Crystal	Functional	Theoretical band gap [eV]
monoclinic lithium stannate	HSE06	5.10